Simulation summary

1. Zn on Hf's site near the interface of amorphous HfO2 on amorphous In3GaZn2O8, 2.0 Å into the amorphous HfO2 from interface 1, at a site bonded to 8 O: hybrid DFT (HSE06) (remark: one site in one model; shallow levels aren't counted; includes a wider rearrangement of the stack) stable charge state q at EF = EV (amorphous In3GaZn2O8) 2 e, stable charge state with the Fermi level at the conduction band minimum of a-In3GaZn2O8 -2 e